First-principles data

## monoclinic lead fluoride sulfate (Pb2(SO4)F2) (C2/c, no. 15)
HSE06 hybrid DFT results
theoretical band gap: 5.06 eV

## tetragonal Ag2 Mg1 Si1 Te4 (I-42m, no. 121)
r2SCAN meta-GGA results
formation energy: -0.33 eV per atom

## monoclinic Ge2 S2 Te1 (Cc, no. 9), temperature: 600, bands: hse06, carriers: holes, doping: 19
r2SCAN's bands fitted to HSE06's (without spin-orbit coupling) results
band gap of the bands used, in HSE06: 1.89 eV

## orthorhombic Hf2 N1 Zn1 (Cmcm, no. 63), element: Zn
r2SCAN, harmonic results
lowest optical phonon at Γ (negative if imaginary) by r2SCAN: 80 cm⁻¹
highest phonon at Γ without the LO shift by r2SCAN: 562 cm⁻¹
lowest phonon among the waves that double the cell (negative if imaginary) by r2SCAN: 11 cm⁻¹
most imaginary phonon (negative, or 0 if there is none) by r2SCAN: 0 cm⁻¹
top of the phonon spectrum by r2SCAN: 619 cm⁻¹
mean phonon frequency by r2SCAN: 231 cm⁻¹

## triclinic copper metavanadate (CuV2O6) (P-1, no. 2)
HSE06, on the structure from r2SCAN, of the electrons alone, at long wavelengths results
birefringence: 0.154
refractive index: 2.122

## orthorhombic Cd1 Cu2 Se4 Si1 (Pmn2_1, no. 31)
r2SCAN+rVV10 results
volume: 22.1 Å³ per atom

## wurtzite-derived zinc silicon nitride, carriers: electrons
HSE06 with spin-orbit coupling where it matters, over all directions results
mean electron effective mass: 0.36 electron masses

## monoclinic Ca2 O8 W3 (Cm, no. 8)
derived from AMSET without the carriers' screening of phonons (r2SCAN's bands fitted to HSE06's, with spin-orbit coupling), and from the phonons' Boltzmann equation (r2SCAN+U) results
peak figure of merit with holes at 900 K for the lattice scaled from 300 K: 0.0382

## orthorhombic Cu1 Rh1 Zr1 (Cmcm, no. 63)
anisotropic Eliashberg theory in r2SCAN results
superconducting temperature by anisotropic Eliashberg theory in r2SCAN: 0.4 K

## cubic Ho4 Rh1 Tl1 (F-43m, no. 216), (111)-oriented surface
r2SCAN meta-GGA results
surface energy: 1.10 J/m²

## defect chalcopyrite ZnGa2Se4 (I-4)
r2SCAN, from the elastic constants results
longitudinal sound speed of a polycrystal: 3.99 km/s
shear sound speed of a polycrystal: 2.33 km/s
Debye temperature from the elastic constants: 262 K

## L10 MnGa (P4/mmm, no. 123), (201)-oriented surface
r2SCAN+rVV10 results
surface energy: 1.64 J/m²

## Mn3Cr2Si3O12 garnet
r2SCAN+U results
theoretical band gap: 3.28 eV

## orpiment (arsenic trisulfide)
r2SCAN+rVV10 results
lattice thermal conductivity in r2SCAN with dispersion forces at 300 K in the best direction: 6.3 W/(m K)

## ScCrO3 (Pnma)
r2SCAN+U results
formation energy: -3.14 eV per atom

## orthorhombic As1 Au1 Na2 (Cmcm, no. 63)
rev-vdW-DF2 results
volume: 22.5 Å³ per atom